With r2SCAN, we obtain for Ga_Al (site 2 of 2) in trigonal Ag3Al2Cu (P3m1) (1 of 8 replaced) an energy of substitution of 0.15 eV.
With PBEsol, we obtain for tetragonal BaSe2Zn (P4_2/m) a bulk modulus B of 27 GPa.
Calculations on tetragonal Co5Si3U (P4/mmm) with SCAN+rVV10 yield a density of states within about 0.4 eV of the Fermi energy of 0.941 states/eV per atom, a near-E_F spin polarization of 65.95 % and a largest local spin magnetic moment μ_spin of 1.814 μ_B.
Calculations on Hf_Cd in stannite-type CdCu2SiTe4 (1 of 4 replaced) with r2SCAN yield a length of lattice vector a of 6.163 angstrom, a lattice parameter c of 11.88 angstrom, a mean dopant–neighbour distance over the 4 closest atoms of 2.749 angstrom and a volumetric strain based on volume per atom of 0.709 %.
Calculations on cubic BaCrNbO6Sr (F-43m) with PBEsol (remark: not the ground state) yield a bulk modulus B of 178 GPa.
With PET-OMAD-S (machine-learned potential), we obtain for tetragonal Cs2I4Mg (I4/mmm) a cell volume per atom of 44.4 Å³ per atom.
With PBEsol, we obtain for a (001)-oriented monoclinic CrRh2Te4 surface (C2/m) (film 17.8 angstroms in thickness) a density of states within about 0.2 eV of the Fermi energy of 0.757 states/eV per atom, a near-E_F spin polarization of 1.49 % and a largest local spin magnetic moment μ_spin of 2.814 μ_B.
With r2SCAN, we obtain for neutral V_Pb in tetragonal As2Mg4P2Pb (P4/mmm) (36-atom host supercell, chemical potentials taken from the elemental phases) a defect formation enthalpy ΔH_f of 2.47 eV.
With HSE06, we obtain for Fe_Ru in tetragonal Ge2MgRu2 (P4/mbm) (1 of 12 replaced) a density of states within about 0.4 eV of the Fermi energy of 0.287 states/eV per atom.
With MACE-MPA-0 (machine-learned potential), we obtain for NiAu4Cu5 (P4/mmm) a ΔE_f of -0.02 eV per atom.
With EV93, we obtain for tetragonal BrCl5Cs2Ni (I4mm) (remark: doubtful) a mean clamped-ion dielectric constant of 3.672 and an orientationally averaged refractive index in the long-wavelength limit of 1.916.
With HSEsol+SOC, we obtain for a (100)-oriented tetragonal Cl4Cs2F2Ge surface (I4/mmm) (film 7.0 angstroms in thickness) a CBM depth below vacuum of 2.75 eV.
Calculations on a neutral Au vacancy in AuGaTe2 (I-42d) (32-atom cell) with r2SCAN yield a mean outward NN displacement Δr around the defect of -0.189 angstrom and a maximum host-atom displacement of 0.212 angstrom.
With r2SCAN, we obtain for neutral V_Te (site 1 of 2) in rhombohedral ordered GeS0.25Se0.25Te0.5 (R3m) (simulation box of 32 atoms) a mean outward NN displacement Δr around the defect of -0.215 angstrom and a maximum host-atom displacement of 0.570 angstrom.
Calculations on rhombohedral Nb5Ta2 (R-3m) with HSE12s yield a density of states within about 0.2 eV of the Fermi energy of 1.194 states/eV per atom.
With r2SCAN, we obtain for the (100) surface of Sr2Ag2NiO2Se2 (I4/mmm) (7.9 Å film) an average nearest-neighbour interatomic distance of 2.357 angstrom, a separation of the film's two opposite outermost atomic planes of 6.628 angstrom and a minimum atomic pair distance r_min of 1.868 angstrom.